formula & case & functional & remark & EB(Co 2p3/2) (EF = 0, calibrated to one experimental line) [eV] \\
\hline
clean (0001) surface of cobalt & surface Co atom (bonded to 9 Co, and to 2 C and Mo of the adsorbate; 0.2 Å above the adsorbate-free surface's top heavy atom) beside intact adsorbed Mo(CO)6, surface coverage 1.19 nm⁻² & r²SCAN ΔSCF on r²SCAN+rVV10 geometries & its lab check passed, but had no case like this; its calibration, in a metal, may not carry over; at best metastable, as a reacted form is lower; about the mean of a spin-split line & 778.27 \\
Si-terminated bare CoSi2(111) surface (outermost trilayer Si-Co-Si) & surface Co atom (bonded to 7 Si, and to Si of the adsorbate; 0.5 Å below the adsorbate-free surface's top heavy atom) beside intact adsorbed SiCl2, surface coverage 0.91 nm⁻² & PBEsol ΔSCF on r²SCAN+rVV10 geometries & its lab check passed, but had no case like this; its calibration, in a metal, may not carry over & 778.60 \\